Calculated properties

formula & symmetry & functional & remark & result \\
\hline
hexagonal PuPdPb & P6$_3$/mmc & r²SCAN & - & calculated energy band gap 0.0 eV \\
orthorhombic C$_7$H$_3$NO$_6$U & P2$_1$2$_1$2$_1$ & r2SCAN+rVV10 & - & oxygen 2p occupation number per atom 4.5; centre of gravity of the occupied O 2p states with respect to the top of the valence band -2.43 eV; nitrogen 2p occupation number per atom 3.5; centre of gravity of the occupied N 2p states with respect to the top of the valence band -3.63 eV; hydrogen 1s occupation number per atom 0.7; centre of gravity of the occupied H 1s states with respect to the top of the valence band -5.17 eV \\
monoclinic Ba$_3$Ir$_4$Zn$_2$ & C2/m & r²SCAN & - & V/N 24 Å³/atom \\
ScPdAg & Cmcm & r²SCAN & - & V$_{zz}$ at the Sc nucleus -1.43 ×10²¹ V/m²; asymmetry parameter of the electric field gradient at Sc 0.51; absolute value of eQV_zz/h at the scandium nucleus 7.58 MHz; highest-frequency Sc NQR line 1.58 MHz; V$_{zz}$ at the Pd nucleus -7.45 ×10²¹ V/m²; asymmetry parameter of the electric field gradient at Pd 0.55 \\
SmBiW2O9 & Pnma & r²SCAN & - & samarium 5d occupation number per atom 1.1; centre of gravity of the occupied Sm 5d states with respect to the top of the valence band -3.37 eV; bismuth 6s occupation number per atom 1.8; centre of gravity of the occupied Bi 6s states with respect to the top of the valence band -7.89 eV; bismuth 6p occupation number per atom 1.3; centre of gravity of the occupied Bi 6p states with respect to the top of the valence band -2.97 eV \\
hexagonal HfTe & P$\bar{6}$m2 & r²SCAN & metallic, and in good metals electrons carry most of the heat & Pugh's ratio B/G 1.77; v$_l$ 4.18 km/s; speed of sound (transverse waves) 2.37 km/s; Debye sound velocity v$_D$ 2.64 km/s; Debye temperature T$_D$ 274 K; κ$_{ph}$,min 0.61 W m⁻¹ K⁻¹ \\
monoclinic TlRuO$_4$Cl & C2/m & r2SCAN+rVV10 & - & V/N 19 Å³/atom \\
orthorhombic Y$_2$Pt$_5$Ga$_4$ & Fmmm & r²SCAN & - & electronic DOS at the Fermi energy 0.39 per eV per atom \\
monoclinic C$_{16}$H$_{12}$O$_2$ & P2$_1$ & r2SCAN+rVV10 & - & d$_{NN}$(C–H) 1.08 Å; d$_{NN}$(C–O) 1.21 Å; C–C nearest-neighbor distance 1.39 Å \\
monoclinic LiPr(SO$_4$)$_2$ & P2$_1$/c & r²SCAN & - & formation enthalpy -2.2 eV atom⁻¹ \\
tetragonal SrHfTaIr$_2$ & I$\bar{4}$m2 & r²SCAN & - & Re ε$_r$ at 633 nm wavelength 2.5; absorptive part ε$_2$ of the complex permittivity for 633 nm light 14 \\
(C12H14N2)Cl2 & P-1 & r2SCAN+rVV10 shifted to the HSE06 gap & - & zero-frequency electronic refractive index 1.82; high-frequency dielectric constant 3.32; RI at 589 nm 1.89; long-wavelength refractive-index anisotropy 0.425; refractive-index anisotropy at 589 nm 0.504; reciprocal dispersive power 14 \\
tetragonal Sc$_2$FeRh$_5$B$_2$ & P4/mbm & r²SCAN & - & Re ε$_r$ at 633 nm wavelength 6.1; absorptive part ε$_2$ of the complex permittivity for 633 nm light 25 \\
rhombohedral Y$_8$C$_3$OSe$_3$ & R$\bar{3}$m & r²SCAN & - & reflectivity at 450 nm 28 %; reflectivity at 550 nm 33 %; reflectivity at 633 nm 31 %; reflectivity at 650 nm 30 % \\
Nb2Se3 & C2/m & r2SCAN+rVV10 & - & PDOS(E$_F$) of niobium 4d orbitals per eV per atom of Nb 0.29; PDOS(E$_F$) of selenium 4p orbitals per eV per atom of Se 0.064 \\
monoclinic NbCoRu & C2/m & r²SCAN & - & average Bader charge of Nb 1.16 e; average Bader charge of Co -0.37 e; average Bader charge of Ru -0.80 e \\